Calculated properties

LDA predicts that Pb2V2Te5 in No. 164 (remark: doubtful: it includes the strain energy of another functional's geometry) has a formation enthalpy of -0.07 eV atom⁻¹.
LDA gives ordered Ge2.5Si0.5N4 in No. 82 (remark: doubtful: it includes the strain energy of another functional's geometry) a formation enthalpy of -0.58 eV atom⁻¹.